DFT results

gas-phase dissociative electron attachment e⁻ + IrMeF2 → IrF2 + CH3⁻
functional: PBE0-D3(BJ)//ωB97X-D3(BJ)
remark: not checked against measurements
thermochemical threshold at 0 K: 2.58 eV

α-cristobalite SiO2(101) with 4.9 single silanols per nm², band of the Si-O stretch of OH bonded to Si (mixed with the motion of the slab's own bonds; the lower in wavenumber of 2 such; one mode per cell) at the reacting site after the step O-H* + SiMe2(NMe2)2 → O-SiMe2(NMe2)* + HNMe2, 1.6 nm² cell
functional: r2SCAN+rVV10
remark: the product may have lower forms
mean internuclear distance r of the bonds taking part in the stretch: 1.632 angstrom
bond-parallel Cartesian force constant k$_{∥}$ between the two bonded atoms: 25.5 eV/Å²
assigned motion's contribution to the vibrational band: 78 %

non-crystalline HfF$_{4}$, reaction Hf* + 4 F* + 2 Al(CH3)3(g) → Hf vacancy + HfF2(CH3)2(g) + 2 AlF(CH3)2(g) at a top Hf atom (originally bonded to 6 F), periodic surface cell, 1.39 nm² in area
functional: r2SCAN+rVV10
remark: this method missed its lab check on which materials etch; one site of one small amorphous model
energy of the overall reaction per atom removed: 3.36 eV

c-Si, Se-vacancy complex, charge -1, spin 1/2, about Cs symmetry, nucleus: Si with 4 Si at 2.36 to 2.40 Å, 4.12 Å from the atom with the most spin, mean of 2 alike
functional: hybrid DFT (HSE06)
remark: sensitive to the k-mesh
site spin magnetisation (Voronoi-cell integration): 0.035 electrons
s-orbital spin population in the atom's PAW sphere: 0.004 electrons
p-orbital spin population in the atom's PAW sphere: 0.011 electrons
d contribution to the site's PAW-sphere spin magnetisation: 0.001 electrons

one tantalum atom on an unsupported 1H-MoS$_{2}$ monolayer with a pair of sulfur vacancies stacked directly above one another in the two faces
functional: RPBE on r2SCAN+rVV10 geometries
remark: the same calculation in r2SCAN+rVV10 missed its lab check
maximum binding energy over all sites, relative to the free atom (positive = bound): 5.45 eV
ΔE$_{TS}$ for atom permeation, referenced to the gas-phase atom: -1.64 eV
ΔE$_{min}$ (ref. adatom on pristine sheet): -3.14 eV
transition-state energy of through-layer migration, adatom on the pristine layer as reference: 0.67 eV

bare amorphous InGaZnO4, P atom (bonded to 3 H, and to Zn of the surface) of intact adsorbed PH3, coverage 0.86 per nm²
functional: r2SCAN on r2SCAN+rVV10 geometries
remark: one small patch, and a learned potential made the glass
ground-state q$_{Bader}$(P): 1.53 e
q$_{Bader}$(P) with the core hole (hole charge included): 0.28 e
increase in the adsorbate's Bader electron population with the core hole (an overestimate of the charge transfer): 0.29

the gas-phase protolysis Pt(acac)2 + HI → Pt(acac)I + Hacac, Hacac: acetylacetone (enol), acac: acetylacetonate
functional: transition-state theory with Eckart tunneling on PBE0-D3(BJ)//ωB97X-D3(BJ)
remark: the same calculation in ωB97M-V missed its lab check on rates
log₁₀ of the rate coefficient in cm³ molecule⁻¹ s⁻¹ at 100 °C in the high-pressure limit: -26.1
log₁₀ of the rate coefficient in cm³ molecule⁻¹ s⁻¹ at 200 °C in the high-pressure limit: -23.3
log₁₀ of the rate coefficient in cm³ molecule⁻¹ s⁻¹ at 300 °C in the high-pressure limit: -21.6
log₁₀ of the rate coefficient in cm³ molecule⁻¹ s⁻¹ at 400 °C in the high-pressure limit: -20.3

S segregant at the Ta-terminated Rh(111)/WC-type TaN(0001) coincidence interface, solute coverage 1 atom per 1.00 nm², 16:13 coincidence cell, 13.9° rotation, TaN strained 1.5% and 1.5%
functional: DFT (r2SCAN)
remark: this method missed its lab check; an idealized interface, with no sites tried inside the TaN; the host has moments that may be an artifact; the conductor would break within itself first
Rice-Wang change in work of separation per solute atom, solute on the TaN fracture surface (negative if embrittling): -4.41 eV
change in interfacial work of separation ΔW$_{sep}$ per area, solute on the TaN side after fracture: -0.71 J/m²

electron-impact ion-pair formation from gas-phase AsH$_{2}$(NCO) yielding AsH$_{2}$⁺ and NCO⁻
functional: PBE0-D3(BJ)//ωB97X-D3(BJ)
remark: not checked against measurements
thermochemical threshold at 0 K: 9.25 eV

Ni$_{2}$Si (Pnma, orthorhombic), carbon trapped by the silicon vacancy, C coordinated by 6 Ni
functional: RPBE on rescaled r2SCAN geometries
remark: not checked against measurements
binding energy E$_{b}$ between the vacancy and the C interstitial (zero-point vibrations omitted, positive if binding is favourable): 1.11 eV
vacancy trap binding energy for the carbon interstitial (attraction positive, r2SCAN ZPVE included): 1.16 eV

gas-phase reaction Co(CO)2(NO)(py) → Co(CO)2(NO) + pyridine, py: pyridine
functional: a collision-limit estimate on ωB97M(2)//PBE0-D3(BJ)
remark: not checked against measurements
log10 of an upper bound on the high-pressure rate constant in s⁻¹ at 200 °C: 2.9
log10 of an upper bound on the high-pressure rate constant in s⁻¹ at 300 °C: 5.7
log10 of an upper bound on the high-pressure rate constant in s⁻¹ at 400 °C: 7.7

bare Cu(100) surface, O atom (bonded to 4 Cu of the surface) of reacted O3 (split into O (on Cu) and O2 (on Cu)), adsorbed at an areal density of 0.99/nm²
functional: r2SCAN ΔSCF on r2SCAN+rVV10 geometries
remark: other products may be lower
BE(O 1s) relative to the Fermi edge with single-line experimental calibration: 528.98 eV

isolated neutral Sc–Sr atom pair, lowest electronic state found, relative to the separated-atom limit
functional: scalar-relativistic ωB97M-V
remark: not checked against measurements
E$_{int}$ at R = 0.6 Å: 818.0 eV
E$_{int}$ at R = 0.7 Å: 508.4 eV
E$_{int}$ at R = 0.8 Å: 323.8 eV
E$_{int}$ at R = 0.9 Å: 207.9 eV
E$_{int}$ at R = 1 Å: 136.9 eV
E$_{int}$ at R = 1.1 Å: 92.32 eV

non-crystalline Al$_{2}$SiO$_{5}$, reaction Si-O + HF → Si-F + H-O of one molecule with one Si-O bond, one site chosen for a low-lying TS, bond length 1.72 Å, attacked Si neighbors: 5 O, leaving O neighbors: 1 Si + 2 Al, angles to the bond: 98°, 132°
functional: r2SCAN+rVV10
remark: a learned potential made the glass
calculated zone-center band gap of the bare supercell before adding the molecule: 4.51 eV

amorphous Ga-Zn mixed oxide with a molar Ga-to-Zn ratio of 5:1, O atom (neighbours Ga at 1.89 Å (which has 4 O), Ga at 1.90 Å (4 O), Ga at 2.10 Å (4 O); 3.03 Å from the defect) at an O vacancy (charge +1; the missing O was bonded to 3 Ga; nearest metals Ga at 1.5 Å, Ga at 1.9 Å, Ga at 2.2 Å, Ga at 3.2 Å and Ga at 3.6 Å)
functional: DFT (r2SCAN)
remark: a learned potential made the glass; this form is never the stable one in HSE06
s-orbital spin population in the atom's PAW sphere: 0.009 electrons
p-orbital spin population in the atom's PAW sphere: 0.059 electrons

gas-phase dissociation AlBr3(py) → AlBr3 + pyridine, py: pyridine
functional: r2SCAN-D4//ωB97X-D3(BJ)
remark: not checked against measurements
BDE at 0 K: 1.72 eV

thermal ALD of WSi2 on Si-terminated tetragonal WSi2(112) from WCl6, then SiH3N(CH3)2, doses: 10 Pa for 2 s then 100 Pa for 10 s, with 5 s purges
functional: a mean-field microkinetic model on r2SCAN+rVV10//rev-vdW-DF2 (worse than guessing on published processes)
remark: this model missed its lab check; some by-products' volatility is assumed; saturation is unsure, as dense layers rebuild the surface; no growth of WSi2; that may be false, as this functional puts deposition too far uphill; the amount may depend on the film's assumed reach
net Si GPC at 300 °C: 0.00 atoms/nm²
net W GPC at 300 °C: 0.00 atoms/nm²

gas-phase reaction V(OiPr)4 → V(OH)(OiPr)3 + propene
functional: transition-state theory on ωB97M-V//PBE0-D3(BJ)
remark: not checked against measurements
log10 k$_{uni}$ (s⁻¹) in the high-pressure limit at 200 °C: -13.5
log10 k$_{uni}$ (s⁻¹) in the high-pressure limit at 300 °C: -8.6
log10 k$_{uni}$ (s⁻¹) in the high-pressure limit at 400 °C: -5.2

surface step Ta(CH$_{3}$)$_{3}$Cl$_{2}$* + Al(CH$_{3}$)$_{3}$* → Al(CH$_{3}$)$_{3}$Cl* + Ta(CH$_{3}$)$_{3}$Cl* on the aluminum-terminated (110) face of Al$_{3}$Ta
functional: harmonic transition-state theory on optB88-vdW//rev-vdW-DF2
remark: the same calculation in rev-vdW-DF2 missed its lab check on barriers; an adsorbed state has a lower form, perhaps behind a barrier; DFT didn't follow the whole path
200 °C forward rate constant per site at unit coverages, log10(k/s⁻¹): 7.9
300 °C forward rate constant per site at unit coverages, log10(k/s⁻¹): 8.5
400 °C forward rate constant per site at unit coverages, log10(k/s⁻¹): 8.9

HfO$_{2}$ (Pca2$_{1}$, orthorhombic), W-on-Hf substitution
functional: hybrid DFT (HSE06)
ZPL energy for electron capture by the +2 charge state: 3.10 eV
lattice reorganization energy λ (e⁻ capture, initial q = +2): 0.95 eV
⟨ħω⟩ (e⁻ capture, initial q = +2): 82 meV
Huang–Rhys factor S (lower bound, electron capture, q = +2): 11.5
classical NMP barrier (e⁻ capture, initial charge state +2): 1.21 eV
PL band maximum ħω_max for radiative capture of a CBM electron in charge state +2: 2.15 eV

Σ57 (871)[-111] symmetric tilt grain boundary in fcc Ir
functional: LAK + Landauer transport
remark: the same calculation in r2SCAN missed its lab check
areal resistance: 0.380 fΩ m²
average electron reflection coefficient: 43.0 %
ballistic Landauer conductance per unit area: 1.131 ×10¹⁵ S/m²

amorphous Si3N4 with 4.3 NH2 and 4.3 NH per nm², reaction [C2H3O2]* + Mo(C6H6)2 → [C2H3O2]Mo(C6H6)* + C6H6 at a full inhibitor layer of acetic acid (bound by AcOH + NH2* → C2H3O2* + NH3; 4.3 per nm²), 1.16 nm² cell, gas at 10 Pa
functional: transition-state theory on rev-vdW-DF2//r2SCAN+rVV10
remark: not checked against measurements; from a constrained structure, not a true saddle; its edge-sharing tetrahedra may be unusually reactive; one patch of a glass that a learned potential made; the slab has a lower form; the true top may be higher; with estimated vibrations
common logarithm of the forward reaction rate coefficient (per second, from the adsorbed state) at 250 °C: 5.0

gas-phase reaction CoBr2 + SiH4 → CoHBr + SiH3Br
functional: transition-state theory on ωB97M-V//PBE0-D3(BJ)
remark: not checked against measurements; the saddle lies below the separated products; oxidative addition wasn't searched
log10 k$_{eff}$ (s⁻¹) per molecule at 100 Pa co-reactant pressure and 200 °C: -5.0
log10 k$_{eff}$ (s⁻¹) per molecule at 100 Pa co-reactant pressure and 300 °C: -3.4
log10 k$_{eff}$ (s⁻¹) per molecule at 100 Pa co-reactant pressure and 400 °C: -2.3

HfZrO4 (Pc), Al on Zr's site next to interstitial H, polar orthorhombic phase, Hf and Zr in alternate (001) planes, charge 0, C1 symmetry, local vibrational mode: the highest of 2 found about its light atoms, mainly a stretch of O-H
functional: RPBE at r2SCAN's lattice
remark: further local modes may be missing; rough, as the stretch pulls hard on its neighbours
ω$_{harm}$: 3350 cm^-1

GaAl$_{7}$N$_{8}$ (Cm, monoclinic), Cr-on-Al substitution, ordered compound, not a random alloy, Wyckoff site 4b, 4 × N at d$_{avg}$ = 1.89 Å
functional: hybrid DFT (HSE06)
remark: less sure for a partly filled d or f shell; the host's gap may be too narrow; this method missed its lab check
E(0/+) - E$_{VBM}$: 2.40 eV
E$_{CBM}$ - E(0/+): 2.83 eV
E(-/0) - E$_{VBM}$: 3.64 eV
E$_{CBM}$ - E(-/0): 1.59 eV

H at an interstitial site in amorphous In-Ga-Zn oxide (In:Ga:Zn = 5:1:6 at. ratio)
functional: HISS
remark: a learned potential made the glass; not checked against measurements; some of its traps are shallow in r2SCAN, and may ionise in a larger cell
standard deviation among samples of the (+1/-1) adiabatic transition level, each charge's most stable site: 0.14 eV

Hf(NH)Br adsorbed on Hf/N-terminated HfN(100)
functional: rev-vdW-DF2
remark: the program warned about an electronic state
length of the N–H bond in the adsorbed state: 1.02 angstrom

gas-phase reaction Rh(MeCp)(CO)2 → Rh(MeCp)(CO) + CO
functional: PBE0-D3(BJ)
remark: not checked against measurements; a ground state's spin is unsure
bond dissociation enthalpy at 298 K: 236.0 kJ mol⁻¹
reaction entropy change at 298 K, 1 bar: 154 J/(mol K)

bare Mo(110), ordered monolayer of the phosphonic acid C4H11O3P (R-PO(OH)2 → RPO3* + H2, R = butyl)
functional: rev-vdW-DF2
remark: this kind of calculation missed its lab check
energetically most favorable coverage on a per-molecule basis (out of 3.58, 4.09 and 4.77): 3.58 molecules/nm²

gas-phase reaction Pt(MeCp)Me3 + H2 → Pt(MeCp)HMe2 + CH4
functional: ωB97M-V//PBE0-D3(BJ)
remark: not checked against measurements
ΔrH(298 K): -73.3 kJ mol⁻¹
ΔG$_{rxn}$ at 298 K and 1 bar: -80 kJ mol⁻¹
ΔG$_{rxn}$ at 500 K and 1 bar: -84 kJ mol⁻¹
ΔG$_{rxn}$ at 700 K and 1 bar: -86 kJ mol⁻¹

ZrO$_{2}$ (T phase, P42/nmc symmetry), on a (101) polar-phase template at -3% epitaxial strain, each phase in its own minimum-energy orientation
functional: r2SCAN+rVV10
average Born effective charge of Zr: 5.44 e
average Born effective charge of O: -2.72 e

reaction of [Au(H$_{2}$O)$_{4}$]³⁺ with C$_{3}$H$_{4}$N$_{2}$ in water to yield [Au(C$_{3}$H$_{4}$N$_{2}$)(H$_{2}$O)$_{3}$]³⁺ and H$_{2}$O, ligand, in any protonation state: imidazole
functional: LC-ωPBE-D3(BJ)/SMD//B3LYP-D4 with no outer waters
remark: the same calculation in ωB97M-V/SMD missed its lab check; the method's mean absolute error on like measurements is 8.8 log units
log10 of the association constant at 25 °C: 22.6